Calculated properties

r2SCAN meta-GGA gives SnZr2HfO8 [P-42m] a shear modulus (Hill average) of 48.95 GPa, a Young's modulus (Hill average) of 137.2 GPa, an energy of mixing from Zr3SnO8 and Hf3SnO8 in the P-43m structure of 0.481 meV/atom, a Poisson's ratio (Hill average) of 0.401, a longitudinal speed of sound in a polycrystal of 6.270 km/s and a transverse speed of sound in a polycrystal of 2.548 km/s.